Calculated properties

Compound & Space group & System & Functional & Result \\
\hline
FeGa3O6 & P21/m & - & r2SCAN+U & formation energy -2.03 eV/atom \\
SO2 & Aea2 & interstitial H & the study of a defect in DD-RSH-CAM (with r2SCAN+rVV10's lattice and size correction) & interstitial hydrogen's donor level below the conduction-band bottom, by DD-RSH-CAM 3.31 eV; defect's acceptor level by DD-RSH-CAM, above the valence-band top 6.04 eV; defect's deepest level by DD-RSH-CAM, from the nearer band edge 3.31 eV; formation energy of interstitial H⁺ at the valence-band top, from H2 gas, by DD-RSH-CAM -3.09 eV \\